Formula  Case  Method  Activation entropy at 298 K and 1 bar relative to the separated reactants on the singlet surface [J/(mol K)]  ZPE(TS) − ΣZPE(isolated reactants) for the singlet path [kJ mol⁻¹]
the gas-phase reaction Hf(CH3O)(MeCp)2(CH3) + HOSiH2OSiH2OH → Hf(OSiH2OSiH2OH)(MeCp)2(CH3) + CH3OH  second reactant: a molecular model of a pair of neighbouring silanols; surface modeled: silica  ωB97X-D3(BJ)  -245.3  4.6
gas-phase ligand exchange NbH3Cp2 + Al(CH3)3 → NbH2(CH3)Cp2 + AlH(CH3)2  -  ωB97X-D3(BJ)  -191.4  6.9
gas-phase reaction Si(CH3)3(OCH3) + cyclo[OSiH2OSiH2OSiH2OSiH2] → Si(CH3)3(OSiH2OSiH2OSiH2OSiH2OCH3)  second reactant: a molecular model of a siloxane ring of four Si; surface modeled: silica  ωB97X-D3(BJ)  -229.5  11.8
the gas-phase protolysis SiH(CH3)3 + HCOOH → Si(CH3)3(OCHO) + H2  -  ωB97X-D3(BJ)  -164.9  -5.5